[LAK ΔSCF on r2SCAN geometries] a-InGaZnO4, Ga atom (with a share of the trapped electrons; neighbours O at 1.84, 1.97 and 2.02 Å; nearest metal Zn at 2.58 Å; 1.48 Å from the defect) at an O vacancy holding one H (charge -1; as H on metal; the missing O was bonded to 1 In and 2 Ga; nearest metals Ga at 1.5 Å, Zn at 1.6 Å, Zn at 2.3 Å, Ga at 2.5 Å and Ga at 3.0 Å) (remark: not checked against measurements; a learned potential made the glass; metals trap two of the electrons, and in HSE06 such forms are almost never as stable as charge +1; without the cell's charged background, about 0.2 eV higher per unit of positive charge): Ga 2p BE shift vs. mean Ga BE of the defect-free film = -0.53 eV